{"compound": "HfTi3Al2", "space_group": "P-3m1", "method": "r²SCAN", "small-sphere absorption in water over the 400–700 nm range [μm²/μm³]": 13, "small-sphere absorption in water over the 700–1350 nm range [μm²/μm³]": 4.5}
{"compound": "MgCu6Ga6", "space_group": "Immm", "method": "r²SCAN", "small-sphere absorption in water over the 400–700 nm range [μm²/μm³]": 11, "small-sphere absorption in water over the 700–1350 nm range [μm²/μm³]": 2.8}